With r²SCAN + T-matrix and Boltzmann transport, we obtain for a phosphorus dopant on a magnesium site in periclase (magnesium oxide) (charge +3, no free-carrier scattering) (remark: this method missed its lab check on dopants that give free carriers; the defect's scattering is probably a little low) a k<sub>L</sub> (300 K, defect conc. 1e17 cm⁻³) of 53.8 W m-1 K-1, a phonon heat conductivity for 1 × 10¹⁸ defects per cubic centimetre at 300 K of 53.6 W m-1 K-1, a lattice heat conductivity for 1 × 10¹⁹ defects per cubic centimeter at 300 K of 51.9 W m-1 K-1, a κ<sub>latt</sub>(300 K) at a defect concentration of 1×10²⁰ cm⁻³ of 42.0 W m-1 K-1 and a phonon thermal conductivity at 300 K and a defect density of 1 × 10²¹ cm⁻³ of 24.1 W m-1 K-1.

With PBEsol (partly with r²SCAN force constants) + T-matrix and Boltzmann transport, we obtain for Sn on Zr's site in monoclinic ZrO2 (space group P21/c) (neutral, 1e20 defects/cm³, axes a < b < c) (remark: the same calculation in r2SCAN missed its lab check; the host's anharmonic force constants fit less well than usual) a lattice thermal conductivity along the a axis at 300 K of 9.81 W m-1 K-1, a lattice thermal conductivity along the b axis at 300 K of 11.7 W m-1 K-1 and a κ<sub>lat</sub> normal to the ab plane at 300 K of 8.81 W m-1 K-1.

Calculations on iron in an interstitial position in wurtzite aluminum nitride (space group P6<sub>3</sub>mc) (charge +1, 3 unpaired electrons, no free-carrier scattering, 1e20 defects/cm³, averaged over directions) with PBEsol (partly with r²SCAN force constants) + T-matrix and Boltzmann transport (remark: the same calculation in r2SCAN missed its lab check on dopants that give free carriers; the defect's scattering is probably a little low; leaves out scattering by the defect's spin or reorientation) yield a lattice thermal conductivity at 300 K with defect scattering from force-constant changes only (defect mass neglected) of 166 W m-1 K-1.

Calculations on a tantalum dopant on an indium site in zinc-blende indium phosphide (charge +2, no free-carrier scattering, 1e20 defects/cm³) with r²SCAN + T-matrix and Boltzmann transport (remark: this method missed its lab check on dopants that give free carriers; the defect's scattering is probably a little low) yield a k<sub>L</sub> (T = 300 K, boundary scattering length 20 nm) of 3.61 W m-1 K-1, a k<sub>L</sub> (T = 300 K, boundary scattering length 100 nm) of 7.63 W m-1 K-1 and a k<sub>L</sub> (T = 300 K, boundary scattering length 1000 nm) of 14.5 W m-1 K-1.

Calculations on arsenic in an interstitial position in diamond cubic silicon (charge +1, no free-carrier scattering, 1e20 defects/cm³) with HSE06 (partly with r²SCAN force constants) + T-matrix and Boltzmann transport (remark: the same calculation in r2SCAN missed its lab check on dopants that give free carriers; from a small supercell, whose images affect the defect strongly) yield a lattice thermal conductivity at 300 K with defect scattering from force-constant changes only (defect mass neglected) of 82.3 W m-1 K-1.

With r²SCAN + T-matrix and Boltzmann transport, we obtain for an aluminum dopant on a silicon site in 3C-silicon carbide (space group F-43m) (charge -1, no free-carrier scattering, 1e20 defects/cm³) (remark: this method missed its lab check on dopants that give free carriers; the defect's scattering is probably a little low) a k<sub>L</sub> (T = 300 K, boundary scattering length 20 nm) of 36.1 W m-1 K-1, a k<sub>L</sub> (T = 300 K, boundary scattering length 100 nm) of 102 W m-1 K-1 and a k<sub>L</sub> (T = 300 K, boundary scattering length 1000 nm) of 236 W m-1 K-1.

Calculations on a silicon dopant on a phosphorus site in zinc-blende aluminum phosphide (charge -1, no free-carrier scattering, 1e20 defects/cm³) with PBEsol (partly with r²SCAN force constants) + T-matrix and Boltzmann transport (remark: the same calculation in r2SCAN missed its lab check on dopants that give free carriers; the defect's scattering is probably a little low; the change in the bonds probably reaches beyond the atoms calculated) yield a k<sub>L</sub> (T = 300 K, boundary scattering length 20 nm) of 11.0 W m-1 K-1, a k<sub>L</sub> (T = 300 K, boundary scattering length 100 nm) of 24.7 W m-1 K-1 and a k<sub>L</sub> (T = 300 K, boundary scattering length 1000 nm) of 48.8 W m-1 K-1.

With PBEsol (partly with r²SCAN force constants) + T-matrix and Boltzmann transport, we obtain for Au on Si's site in β-Si3N4 (space group P63/m) (charge -3, Au relaxed off the site, no free-carrier scattering, averaged over directions) (remark: the same calculation in r2SCAN missed its lab check on dopants that give free carriers; the defect's scattering is probably a little low; this method makes the pure crystal's conductivity far too high) a k<sub>L</sub> (300 K, defect conc. 1e17 cm⁻³) of 161 W m-1 K-1, a phonon heat conductivity for 1 × 10¹⁸ defects per cubic centimetre at 300 K of 150 W m-1 K-1, a lattice heat conductivity for 1 × 10¹⁹ defects per cubic centimeter at 300 K of 99.7 W m-1 K-1 and a κ<sub>latt</sub>(300 K) at a defect concentration of 1×10²⁰ cm⁻³ of 34.6 W m-1 K-1.